## HoZn3 in Pnma
r²SCAN results
superconducting gap without 4f moments: 0.044 meV
London penetration depth without 4f moments: 62 nm
coherence length without 4f moments: 1700 nm
Sommerfeld coefficient with phonon enhancement: 5.3 mJ/(K² mol of formula units)
states of both spins at Fermi level: 0.40 per eV per atom
plasma energy: 3.8 eV

## yttrium gallium garnet (Y3Ga5O12)
r²SCAN results
mean on site force constant (Y): 217 N/m
mean on site force constant (Ga): 335 N/m
mean on site force constant (O): 223 N/m

## Mg3Te2Se in Cc, electrons
r2SCAN with spin–orbit coupling results
highest power factor over relaxation time (300 K): 8.1 ×10¹⁰ W/(m K² s)
highest power factor over relaxation time (600 K): 25 ×10¹⁰ W/(m K² s)
highest power factor over relaxation time (900 K): 42 ×10¹⁰ W/(m K² s)

## Cr4GeTe8 in F-43m, at 300 K
r2SCAN+rVV10 results
median free path (heat carriers): 73 nm
median speed (heat carriers): 1.6 km/s
median lifetime (heat carriers): 44 ps